Computed values

When zinc substituting for boron next to an adsorbed hydrogen atom in suspended monolayer h-BN is calculated with dielectric-dependent range-separated hybrid r2SCAN (remark: the conduction band edge is a weakly bound state; such values missed their lab check), the (+1/0) defect level below the bottom of the conduction band is 7.15 eV, the (0/−1) defect level below the bottom of the conduction band is 2.31 eV and the (−1/−2) defect level below the bottom of the conduction band is 0.27 eV.